DFT-r2SCAN run on In2RuMg (Cmcm, orthorhombic) finished: density of states at the Fermi level = 0.25 per eV per atom
DFT-r2SCAN run on Ga4CuCo3 (P4/mmm, tetragonal) finished: density of states at the Fermi level = 0.30 per eV per atom